Calculated properties

DFT-LDA run on Mg2Zn3CdSe4Te2 [P1] (remark: doubtful: it includes the strain energy of another functional's geometry) finished: ΔEf = -0.7 eV per atom
r2SCAN meta-GGA run on Sr3Zn2O5 [Immm] finished: ΔEf = -2.3 eV per atom
HSE06 hybrid DFT run on As6BaCa3Sr2 [R32, rhombohedral] finished: ΔEf = -1.2 eV per atom
DFT-LDA run on IrSiTa [F-43m, cubic] finished: ΔEf = -0.7 eV per atom
HSE06 hybrid DFT run on NSnV3 [Pm-3m, cubic] (remark: doubtful: it includes the strain energy of another functional's geometry) finished: ΔEf = -0.6 eV per atom
r²SCAN+rVV10 run on Mg3O4Zn [P4/mmm, tetragonal] (remark: doubtful: it includes the strain energy of another functional's geometry) finished: ΔEf = -2.7 eV per atom
r²SCAN+D3(BJ) run on CuSTeY [R-3m, rhombohedral] finished: ΔEf = -1.3 eV per atom
TM run on C2Hf2NbTi [Pm, monoclinic] (remark: doubtful: it includes the strain energy of another functional's geometry) finished: ΔEf = -0.7 eV per atom
r2SCAN meta-GGA run on O8TaVZn3 [Cmc2_1, orthorhombic] finished: ΔEf = -2.2 eV per atom
DFT (PBEsol) run on LiPbRhTi [F-43m, cubic] finished: ΔEf = -0.4 eV per atom
r2SCAN meta-GGA run on GaAlBN3 [Imm2] finished: ΔEf = -0.9 eV per atom
HSE06 hybrid DFT run on Mo2Si [I4/mmm, tetragonal] (remark: doubtful: it includes the strain energy of another functional's geometry) finished: ΔEf = -0.2 eV per atom
DFT (PBEsol) run on GaGeNi2 [P6_3/mmc, hexagonal] finished: ΔEf = -0.3 eV per atom
optPBE-vdW run on Al3PAsSb [Cm] finished: ΔEf = -0.5 eV per atom
r²SCAN+SOC run on BMg2Pt4Sc2 [I4/mmm, tetragonal] finished: ΔEf = -0.8 eV per atom
rVV10 run on AgCl6Cu [R-3, rhombohedral] (remark: doubtful: it includes the strain energy of another functional's geometry) finished: ΔEf = -0.4 eV per atom
PET-OMat-S (machine-learned potential) run on AuPtSi4Sr2Zn2 [C222, orthorhombic] finished: ΔEf = -0.5 eV per atom
DFT (PBEsol) run on Nb2Si2TiZr [P4mm, tetragonal] finished: ΔEf = -0.7 eV per atom
r2SCAN meta-GGA run on Bi2In3O4Sc [Amm2, orthorhombic] finished: ΔEf = -1.4 eV per atom
PET-MAD-S 1.6 (machine-learned potential) run on LuInGa [P-6m2] finished: ΔEf = -0.4 eV per atom
RPA@r²SCAN run on AgS2Y [P3m1, trigonal] finished: ΔEf = -1.6 eV per atom
DFT (PBEsol) run on AuBa2N [R3m, rhombohedral] finished: ΔEf = -0.5 eV per atom
DFT-LDA run on Al2GaN4Sc [Pm, monoclinic] (remark: doubtful: it includes the strain energy of another functional's geometry) finished: ΔEf = -1.5 eV per atom
HSE06 hybrid DFT run on BaInPdSi2 [I4mm, tetragonal] finished: ΔEf = -0.5 eV per atom